Calculated properties

Formula, System, Method, Remark, Result
wet-etch reaction in which aqueous HF2⁻ breaks the Si-Si bond of silicon modeled as a SiH2(SiH3)-SiH3 cluster, "1 M etchant, 4 more waters treated explicitly, associative channel", DLPNO-CCSD(T)/CBS//B3LYP-D4 plus ωB97M-V/SMD solvation, this method missed its lab check, "Gibbs energy of the reactant complex relative to the separated reactants (25 °C) 32.0 kJ/mol; Gibbs energy of the first transition state relative to the separated reactants (Si-F forms and 2 H transfers, 25 °C) 79.6 kJ/mol; Gibbs energy of the intermediate relative to the separated reactants (adduct, 25 °C) 72.9 kJ/mol; Gibbs energy of the second transition state relative to the separated reactants (Si-Si breaks and 2 H transfers, 25 °C) 120.4 kJ/mol; Gibbs energy of the product complex relative to the separated reactants (25 °C) -53.3 kJ/mol"
neutral hydrolysis of the W–N bond of WO2(OH)-NHWO2OH (a model cluster for the oxidized tungsten nitride surface) in water, "neat H₂O, hydrolytic route, 3 added explicit H₂O", LC-ωPBE-D3(BJ)/SMD//B3LYP-D4, "this method missed its lab check; includes the metal's uptake of water; the metal may hold too few waters; forms with a further bridge, which can be much lower, were left out", "Gibbs energy of the reactant complex relative to the separated reactants (25 °C) -63.6 kJ/mol; Gibbs energy of the transition state relative to the separated reactants (W-N breaks, 25 °C) -33.8 kJ/mol; Gibbs energy of the product complex relative to the separated reactants (25 °C) -110.9 kJ/mol"